amorphous In-Ga oxide (In:Ga = 2:1), O atom (neighbours In at 2.13 Å (which has 6 O), In at 2.13 Å (6 O), In at 2.14 Å (5 O), In at 2.45 Å (6 O)), defect-free, quenched sample 7 / DFT (r2SCAN) (remark: not checked against measurements; a learned potential made the glass) / initial-state ΔBE(O 1s) vs. the O mean in the defect-free film 0.01 eV